According to HSE, C_O with added H near the a-Al$_{2}$O$_{3}$/a-In$_{3}$GaZn$_{2}$O$_{8}$ interface (5.3 Å into the amorphous In3GaZn2O8 from interface 1) (remark: one site in one model; the passivant doesn't stay bonded at the defect; its depth differs with its charge) has a spin-only total magnetic moment of the supercell, charge state +5 of 0.00 μ_B.
According to r²SCAN molecular dynamics, one impact of a neutral 25 eV Ne atom on Si(100)-(2×1), with one F on each dimer atom (incident along the normal, aimed at a point 0.1 Å from the highest Si atom, on a line that passes 0.59 Å from F 1.5 Å above the top and 0.10 Å from Si at the top, slab at 0 K, depths below the host's highest atom, negative above it) (remark: one trajectory, not a mean) has a kinetic energy of the impinging particle at a simulation time of 0.8 fs of 24.98 eV, a kinetic energy of the impinging particle at a simulation time of 5.1 fs of 24.76 eV, a kinetic energy of the impinging particle at a simulation time of 9.3 fs of 21.48 eV, a kinetic energy of the impinging particle at a simulation time of 13.4 fs of 9.32 eV, a kinetic energy of the impinging particle at a simulation time of 15.9 fs of 6.57 eV and a kinetic energy of the impinging particle at a simulation time of 23.6 fs of 6.41 eV.
At the r²SCAN on HSE06 geometries level, Ca on Ga's site next to Ge on Ga's site in β-Ga2O3 in C2/m (charge +1, spin 1/2, on the Ga site with 4 O at a mean 1.84 Å and the Ga site with 6 O at a mean 2.00 Å, about C1 symmetry, nucleus: O with 2 Ga at 1.91 to 2.07 Å and 1 Ca at 2.31 Å, with the most spin) shows a ¹⁷O quadrupolar coupling constant C$_{Q}$ of -11.6 MHz and a spin-up minus spin-down electron count in the atom's Voronoi cell of 0.723 electrons.
According to LAK on r²SCAN geometries, a Zn atom (neighbours O at 1.96, 1.98, 2.01 and 2.05 Å; nearest metal Ga at 2.71 Å; 6.53 Å from the defect) at an O vacancy holding one H (charge 0; as H on metal; the missing O was bonded to 2 Ga and 1 Zn; nearest metals Ga at 1.6 Å, Zn at 1.8 Å, Ga at 3.0 Å, Zn at 3.3 Å and Ga at 3.4 Å) in Ga-Zn-O in the amorphous phase (Ga:Zn at. ratio 2:1) (remark: not checked against measurements; a learned potential made the glass; the isotropic part lacks core polarization; this form is never the stable one in HSE06) has a ⁶⁷Zn isotropic hf coupling of 3.5 MHz, a principal ⁶⁷Zn HFCC (smallest in magnitude) of 3.0 MHz, an intermediate-magnitude principal value of the ⁶⁷Zn hyperfine tensor of 3.7 MHz and a ⁶⁷Zn hyperfine principal value (largest in magnitude) of 3.9 MHz.
According to r²SCAN+rVV10, a C atom (in a molecule with no bond to the surface; bonded to 3 H and Si; one of 3 alike) of intact adsorbed SiMe3(NEt2) on H/Ru(0001) (1 ML, fcc hollow) (coverage 0.99 per nm²) (remark: at best metastable, as a reacted form is lower) has a bonded C–H distance of 1.09 Å, a bonded C–Si distance of 1.87 Å and a vertical position with respect to the top non-H surface atom prior to adsorption of 6.7 Å.
At the HSE level, the complex formed by a Si-on-Hf antisite and a Ti-for-Hf substitution (Si$_\text{Hf}$–Ti$_\text{Hf}$) in zircon-type HfSiO$_{4}$ (charge +1, spin 1/2, about C1 symmetry, nucleus: O with 1 Si at 1.68 Å and 1 Hf at 2.16 Å, with the most spin) shows a ¹⁷O A-tensor eigenvalue of smallest magnitude of 67.6 MHz, an intermediate-magnitude principal value of the ¹⁷O hyperfine tensor of 68.6 MHz, a largest-magnitude principal value of the ¹⁷O hyperfine tensor of -291 MHz and a core correction A$_{1c}$ to the ¹⁷O Fermi-contact hyperfine coupling of 101 MHz.
According to HSE06 on r²SCAN geometries, Al on In's site at the In core of the 90° Shockley partial in InP in F-43m (Burgers vector 1/6⟨112⟩, line along ⟨110⟩, glide plane (111), core structure: glide set, with the double-period reconstruction, one defect per 16.7 Å of line) (remark: not checked against measurements) has an equilibrium charge state q at the dislocation core for E$_{F}$ = E$_{VBM}$ + 64% of E$_{g}$ of 0.00 e and a most stable charge state in the bulk with the Fermi level 64% of the way up the gap of 0.00 e.
According to r²SCAN, an In atom (bonded to 5 O; 3.64 Å from the defect) at interstitial H (charge +1; as a hydroxyl; nearest metals Ga at 2.2 Å, In at 2.6 Å, In at 2.6 Å, In at 2.7 Å and In at 2.7 Å) in In-Ga-O in the amorphous phase (In:Ga at. ratio 3:1) (remark: not checked against measurements; a learned potential made the glass; without the cell's charged background, about 0.2 eV higher per unit of positive charge; with the core hole its sign may differ) has an initial-state In 1s core-level binding energy shift relative to the In average in the defect-free film of 0.09 eV and an In 1s binding energy shift in the initial-state approximation, relative to the same atom without the defect of 0.11 eV.
According to r²SCAN+rVV10//rev-vdW-DF2, the reaction H$_{2}$O$_{2}$* + O* → OOH* + OH* on Mo(110) precovered with 10.7 O per nm² (1.12 nm² cell) (remark: the same calculation in rev-vdW-DF2 missed its lab check on clean surfaces' barriers; an adsorbed state may be short-lived; the layer has a lower arrangement that the search missed; the layer rearranges into a higher form than its reference, and a lower one may exist; only an estimate, as no saddle converged) has a ΔE‡ from the separately adsorbed reactants of 0.52 eV.
At the r²SCAN+rVV10 level, the reaction Si-N + H2 → Si-H + H-N of one molecule with one Si-N bond in Si$_{4}$O$_{5}$N$_{2}$ (amorphous) (at one 1.74 Å bond picked as typical, with the attacked Si bonded to 2 O and 2 N, and the leaving N to 3 Si at angles of 115° and 126° to the bond) (remark: a learned potential made the glass) shows a ZPE correction to the energy of the reactant complex (relative to the isolated molecule and pristine glass) of 0.11 eV and a reaction-energy zero-point correction ΔZPE (free gas and pristine glass as reference) of 0.28 eV.
According to r²SCAN, an O atom (bonded to 2 In and 2 Zn; 2.74 Å from the defect) at an O vacancy with one H 3.4 Å away (charge -1; as H on metal; the missing O was bonded to 2 In, 1 Ga and 1 Zn; the metals nearest to the vacant site are In at 1.9 Å, In at 1.9 Å, In at 2.5 Å, Zn at 2.5 Å and Ga at 3.3 Å) in amorphous In-Ga-Zn oxide (In:Ga:Zn = 3:1:1) (remark: such values missed their lab check; a learned potential made the glass; metals trap two of the electrons, and in HSE06 such forms are almost never as stable as charge +1) has a C_Q (e²qQ/h) of ¹⁷O of 2.29 MHz and an electric field gradient asymmetry parameter of 0.26.
At the PBEsol on HSE06 geometries level, a regular Si-Si bond with added S (charge 0; 0.9 Å into the Si from the interface; nearest its centre are S at 0.8 Å, Si at 1.8 Å and Si at 1.8 Å) in a stack of nitrided SiO$_{2}$ on (001) silicon (remark: atoms' shifts narrowly missed their lab check; one small model of the interface) shows a defect-induced Si 2p XPS binding energy shift in the initial-state approximation, averaged over 2 atoms located 1.8 Å from the center of the defect of 0.22 eV, a defect-induced N 1s BE shift in the initial-state approximation (one atom, 2.8 Å from the defect center) of -0.11 eV, a defect-induced O 1s XPS binding energy shift in the initial-state approximation, averaged over 2 atoms located 2.9 Å from the center of the defect of 0.08 eV, a defect-induced Si 2p XPS binding energy shift in the initial-state approximation, averaged over 2 atoms located 3.0 Å from the center of the defect of 0.01 eV, a change in Si 2p binding energy on introducing the defect (initial-state model, 3-atom average for the lower-valued of 2 kinds of site 3.3 Å from the defect centre) of 0.13 eV and a defect-induced Si 2p XPS binding energy shift in the initial-state approximation for the one atom of the higher-valued of 2 types located 3.3 Å from the center of the defect of 0.19 eV.